compound	space group	system	theory	remark	result	experiment
WFe₃	Pm3̄m, #221	-	revTPSS	-	density of states within about 0.2 eV of the Fermi energy 0.965 states/eV per atom; mean Fermi speed 3.209 10⁵ m/s; spin polarisation near the Fermi level -24.09 %; max. atomic spin moment ms 0.910 Bohr magnetons	-
InAl₂P₂Sb	I4̄m2, #119	-	LDA	-	volume 24.4 Å³ per atom	-
SnGeSiO6	P312	-	optB88-vdW	-	calculated Eg^dir 1.937 eV	-
InGeTe₂	R3̄m, #166	under biaxial strain of +3% in the (0001) plane	PBEsol	-	cell length a 4.395 Å; cell length c 20.06 Å; ρ 6.572 g/cc; mean nearest-neighbour (NN) spacing 3.012 Å; shortest Te–X distance (X in the first shell) 2.985 Å; first-shell Te bond distance (max.) 3.094 Å	-
ordered Ba₀.₂₅Ca₀.₇₅O	Pm3̄m, #221	-	PBEsol	-	ΔHf -2.76 eV per atom	-
Ti₃MoIn₂	P4/mmm, #123	-	r2SCAN-L	-	density of states within about 0.2 eV of the Fermi energy 0.623 states/eV per atom	-
Zn₂SnSeS₃	Cm, #8	-	M06-SX	-	volume 23.1 Å³ per atom	-
ScHf2Ir3	P4/mmm	-	PET-OMAD-S (machine-learned potential)	-	Hill-averaged shear modulus GH 64.53 GPa; VRH Young's modulus 172.9 GPa; second-order elastic constant C11 247.3 GPa; second-order elastic constant C12 113.9 GPa; second-order elastic constant C13 164.9 GPa; second-order elastic constant C33 253.4 GPa	-
Nb4GaSi	I422	-	r2SCAN	-	density of states within about 0.2 eV of the Fermi energy 0.621 states/eV per atom	-
MgHg₂Zn₃S₆	P3m1, #156	at 1.5 GPa	r2SCAN	without LO-TO splitting	highest-frequency Γ mode without LO–TO splitting 400 cm^-1	-
NbMn₄Cd	F4̄3m, #216	in the unit cell of NbMn₄In	r2SCAN	-	magnetization M 2.17 μB per atom	-
Ta7Mo	Cmmm	-	LDA	-	density of states within about 0.2 eV of the Fermi energy 1.125 states/eV per atom	-
CsRbHCl	R3m, #160	under biaxial strain of +1.6% in the (0001) plane	PET-OMat-S (machine-learned potential)	-	lowest optical phonon frequency at Γ (imaginary shown as negative) 47.69 cm^-1	-
YNi3Cu2	P6/mmm	-	HSE12s+SOC	-	volume 13.9 Å³ per atom	-
Pb4S2SeTe	I-4m2	at 1.5 GPa	r2SCAN	-	calculated E_gap 0.33 eV	-
HfZr₂Nb₆Mo₃	Cmmm, #65	-	PBEsol	-	volume 17.9 Å³ per atom	-
Ni6InSb	P-6m2	-	r2SCAN	-	ρ 9.753 g/cc; mean nearest-neighbour (NN) spacing 2.538 Å; cell length a 5.246 Å; cell length c 4.205 Å; mean interatomic distance between indium and its 12 nearest neighbouring atoms 2.630 Å; mean interatomic distance between antimony and its 12 nearest neighbouring atoms 2.624 Å	-
YGaSi₂	P4/mmm, #123	-	HSE06	without LO-TO splitting	highest-frequency Γ mode without LO–TO splitting 290 cm^-1	-
MgNb₂Ni₃	P4/mmm, #123	+1.6% biaxial strain parallel to (001), zero out-of-plane strain	PBEsol+SOC	-	density of states within about 0.2 eV of the Fermi energy 0.777 states/eV per atom	-
CsOsF6	R-3	-	PET-OMat-S (machine-learned potential)	without LO-TO splitting	highest-frequency Γ mode without LO–TO splitting 628 cm^-1	-
C2S	Fddd, #70	-	PBEsol	-	lowest optical phonon frequency at Γ (imaginary shown as negative) 112.6 cm^-1; average ε∞ 3.161; isotropically averaged refractive index n(λ → ∞) 1.778	Ca2SiO4 (larnite): refractive index = 1.715 (at 589 nm, single tabulated value)
RhZn2Ga	P63/mmc	-	PBEsol	-	volume 14.9 Å³ per atom	-
ordered Sc₀.₆₂₅Ga₀.₃₇₅N	R3̄m, #166	-	PBEsol	-	ε(0) 45.9	-
ScMn2Si2	I4/mmm	-	PET-OMat-S (machine-learned potential)	-	volume 14.6 Å³ per atom	-
ordered HgS₀.₂₅Se₀.₇₅	P4̄m2, #115	-	Stillinger-Weber (force field)	-	Hill-averaged shear modulus GH 19.96 GPa; VRH Young's modulus 53.46 GPa; second-order elastic constant C11 84.55 GPa; second-order elastic constant C12 36.18 GPa; second-order elastic constant C13 45.27 GPa; second-order elastic constant C33 75.13 GPa	-
CaAsN	P21/m	-	r2SCAN	-	volume 18.4 Å³ per atom	-
ordered YGa₀.₅Al₀.₅	P4/mmm, #123	-	HSE12s	-	second-order elastic constant C13 52.98 GPa; second-order elastic constant C33 88.09 GPa; second-order elastic constant C44 63.25 GPa; Hill-averaged Poisson ratio 0.249; speed of sound (longitudinal, polycrystalline) 4.893 km/s; transverse elastic wave velocity in the polycrystal 2.828 km/s	-
TaCu	Cmmm, #65	in the unit cell of TaAl	WC	-	density of states within about 0.2 eV of the Fermi energy 0.896 states/eV per atom; mean Fermi speed 5.096 10⁵ m/s; orientationally averaged unscreened plasma frequency 6.647 eV; product of resistivity and electron mean free path, averaged over directions 6.546 10⁻¹⁶ Ω m²	-
MgVI₄	R3̄m, #166	under uniaxial strain of +3.6% in the [112̄0] direction	rVV10	-	lowest optical phonon frequency at Γ (imaginary shown as negative) 18.16 cm^-1	-
Sc₂PbSnO₆	R3, #146	-	r2SCAN	-	volume 13.1 Å³ per atom	-
PbAg₂SiSTe₃	Cm, #8	-	r2SCANh+SOC	-	volume 29.8 Å³ per atom	-
BaZnF₅	C2/c, #15	-	MS-PBEl	-	density of states within about 0.4 eV of the Fermi energy 0.590 states/eV per atom	-